Calculated properties

Formula; Space group; Functional; Result
cubic In7Li; #225; SevenNet-l3i5 (machine-learned potential); "G_VRH 1.18 GPa; Hill-averaged Young's modulus 3.50 GPa; single-crystal elastic constant C11 34.39 GPa; single-crystal elastic constant C12 30.97 GPa; single-crystal elastic constant C44 0.92 GPa; Voigt-Reuss-Hill Poisson ratio ν_VRH 0.482"
cubic PbAg7; #225; HSE06 hybrid DFT; calculated E_g 0.00 eV
Hf2CAs; P63/mmc; SCAN; calculated E_g 0.00 eV
hexagonal Pd3PtGe2; #187; N12; average volume per atom 14.8 Å³/atom